DFT results

r²SCAN+rVV10 run on a free-standing (111) film of 8 cation layers cut from polar orthorhombic (Pca21) HfO2, polar axis c, with 1 × (OH⁻ added on the positive face and H⁺ added on the negative face) per 45 Å² cell (remark: not checked against measurements) finished: tensile (+) or compressive (−) surface stress along the cell's 7.11 Å axis = 5.66 N/m, surface stress f_⊥ (perpendicular to the 7.11 Å cell edge, positive for tension) = 3.09 N/m, absolute off-diagonal component of the surface stress tensor, with one axis along the 7.11 Å cell edge = 0.08 N/m
DFT-r2SCAN run on a-InGaZnO4 cooled at a rate of 270 × 10¹² K/s, O atom (bonded to 3 Ga; 3.38 Å from the defect) at interstitial H (charge +1; as a hydroxyl; nearest metals Ga at 2.4 Å, Zn at 2.6 Å, Ga at 2.6 Å, In at 2.7 Å and In at 2.7 Å) (remark: such values missed their lab check; a learned potential made the glass) finished: ¹⁷O NMR quadrupolar coupling parameter C_Q = 3.85 MHz, EFG asymmetry parameter η = 0.61
detailed balance with unit sticking on r²SCAN+rVV10//rev-vdW-DF2 run on adsorbed MoOCl2 on Mo(110) (remark: the same calculation in rev-vdW-DF2 missed its lab check on binding energies; some starts fell apart, so it may be short-lived) finished: log10(k_des/s⁻¹) at 200 °C = -36.4, log10(k_des/s⁻¹) at 300 °C = -26.9, log10(k_des/s⁻¹) at 400 °C = -20.2
rev-vdW-DF2 run on cyclo[CH2CH2CHCHCH] adsorbed on N/Ti-terminated TiN(100) (remark: this method missed its lab check) finished: ΔE_f [CH4(g)/H2(g) reference] = 4.65 eV
RPBE run on O diffusion along the Σ13 (31-40)[0001] symmetric tilt grain boundary in hcp Ru (remark: the same calculation in r2SCAN missed its lab check) finished: E_a along [0001], with any defect formation energy included = 0.78 eV, E_a along [5-720], with any defect formation energy included = 1.52 eV, activation energy in the easiest direction minus the bulk value = -0.21 eV, activation energy in the easiest direction minus the bulk value, plus the segregation energy = -1.93 eV
RPBE//rev-vdW-DF2 run on the reaction Zn(C2H5)2* → Zn(C2H5)* + C2H5* on Ir(111) precovered with 15.5 Zn per nm², 1.03 nm² cell finished: apparent activation barrier, referenced to the gas-phase reactant = 0.81 eV, ΔE_TS relative to the clean surface (gas-phase reference for both) = 0.82 eV
ωB97X-D3(BJ) run on the gas-phase oxidative addition Mo(CH2CHCH2)Cp(CO) + SiH2Cl2 → MoH(CH2CHCH2)(SiHCl2)Cp(CO) finished: molar entropy of the transition structure for elementary step 2 of 2 on the singlet PES relative to the separated reactants (298 K, 1 bar) = -177.1 J/(mol K), zero-point energy contribution to the transition-state enthalpy relative to the separated reactants (singlet pathway, step 2 of 2) = 3.6 kJ/mol
DFT-HSE06 run on alpha-quartz SiO2 [P3221], vacancy of Si next to interstitial H, charge +1, spin 1, about C1 symmetry, nucleus: Si with 4 O at 1.57 to 1.80 Å, part of the defect, 3.48 Å from the atom with the most spin (remark: the isotropic part lacks core polarization) finished: smallest-magnitude principal value of the ²⁹Si hyperfine tensor = 0.53 MHz, intermediate-magnitude principal value of the ²⁹Si hyperfine tensor = 0.57 MHz, largest-magnitude principal component of A(²⁹Si) = -0.77 MHz
r²SCAN molecular dynamics run on F-terminated Si(100)-(2×1) (one F per dimer atom), recoil ejection of SiF from the surface, kick 25° from the outward normal at a random open azimuth to the group SiF as a whole, which has 3 Si-Si bonds to the surface and whose Si lies 1.51 Å below the highest atom, 1.18 nm² cell at 0 K, one trajectory after a recoil of 8.762 eV finished: E_k of SiF normal to the surface (t = 10.4 fs) = 6.16 eV, E_k of SiF normal to the surface (t = 20.09 fs) = 4.40 eV, E_k of SiF normal to the surface (t = 33.67 fs) = 2.64 eV, E_k of SiF normal to the surface (t = 52.88 fs) = 1.70 eV, E_k of SiF normal to the surface (t = 70.94 fs) = 1.22 eV, E_k of SiF normal to the surface (t = 95.08 fs) = 0.86 eV
PBEsol on HSE06 geometries run on alpha-aluminium oxide [R-3c, No. 167], interstitial Fe atom (Fe_i), charge +3, spin 1/2, about Ci symmetry, nucleus: O with 1 Fe at 1.89 Å and 4 Al at 1.90 to 2.14 Å, 1.89 Å from the atom with the most spin, mean of 2 alike (remark: the sign means little, as η is near 1) finished: electric quadrupole interaction constant eQV_zz/h of O-17 = -3.17 MHz
rev-vdW-DF2 run on transition-state structure for B diffusing into the Ta(110) slab, 1.6 × 10¹⁴ B atoms/cm², between the preferred subsurface site in the top 2.15 Å and the preferred site 2.15–4.3 Å deep finished: largest host-lattice atomic displacement u_max = 0.49 Å, lattice distortion energy of the host = 2.11 eV
DFT-HSE06 run on β-Ga2O3, Tc dopant on a Ga site, in its lowest form at each charge (remark: the supercell may bias an open shell's anisotropy; not checked against measurements) finished: ∂E^f/∂ε_biax, (001) plane, tensile ε > 0, q = +1, E_F = VBM = -56 meV/%, slope of defect formation energy vs. tensile strain, uniaxial stress along [100], charge +1, Fermi level at the valence band edge = -5 meV/%
HSE06 on r²SCAN+rVV10 geometries run on rs-AlN with 8.33 cation% In, fully relaxed, single Al44In4N48 SQS (remark: not checked against measurements) finished: ΔE_VBM with respect to the wurtzite phase (aligned at anion sites) = 0.83 eV, conduction band minimum relative to that of the wurtzite phase, anion-aligned = 1.40 eV
transition-state theory on r²SCAN+rVV10 (no better than guessing on published processes) run on bare W(110) versus amorphous Si3N4 with 4.3 NH2 and 4.3 NH per nm², initial uptake of bis(cyclopentadienyl)dimethylhafnium after the inhibitor aniline (100 Pa; a layer with a one-molecule gap in each cell wherever it stays), precursor at 10 Pa (remark: this method missed its lab check on sticking probabilities; first steps on ideal surfaces, not a film's selectivity; one patch of a glass that a learned potential made; the slab has a lower form; this approach missed its lab check on selectivity; uptake on W(110) is rough) finished: log10 uptake rate on W(110) minus log10 uptake rate on Si3N4 at 150 °C = 8.1